Simulation summary

[DFT-r2SCAN] added Sb atom in a-Ni60Nb40, optimized from starting points in the largest free-volume pockets, avg. over sites (remark: a learned potential made the glass): Bader charge of Sb at rest = -0.42 e, Bader volume of Sb at rest = 19.2 Å3, magnetic moment of Sb at its equilibrium site = 0 μ_B, relaxed NN distance around Sb = 2.47 Å
[DFT-r2SCAN] substitutional Sb on the Mo site in amorphous MoN, mean value over the sites sampled (remark: a learned potential made the glass): QB(Sb) = 0.98 e, VB(Sb) = 16.4 Å3, m_Sb = 0 μ_B, separation of the antimony atom from its closest neighbor = 2.17 Å
[DFT-r2SCAN] added Sb atom in a-Ru46W28N26, optimized from starting points in the largest free-volume pockets, avg. over sites (remark: a learned potential made the glass): Bader charge of Sb at rest = 0.26 e, Bader volume of Sb at rest = 19.8 Å3, magnetic moment of Sb at its equilibrium site = 0 μ_B, relaxed NN distance around Sb = 2.57 Å
[DFT-r2SCAN] RuSi (space group Pm-3m), Sb migration by the vacancy mechanism, starting from Sb on Ru's site and a vacancy of Ru, whose lowest pair has Sb moved to Si's site: QTAIM charge of Sb in the ground-state configuration = 0.36 e, Sb magnetic moment in the lowest-energy configuration = 0 μ_B, defect relaxation volume in the ground state = 9.6 Å3, d_min(Sb-Si) in the lowest-energy configuration = 2.60 Å, d_min(Sb-Ru) in the lowest-energy configuration = 2.62 Å